First-principles data

Task: estimate the rev-vdW-DF2 result for Ga3Al2InSb6 (space group Cm) (remark: doubtful: it includes the strain energy of another functional's geometry).
Answer: energy of mixing from GaAlSb2 and GaInSb2 in the Cm structure 3.345 meV/atom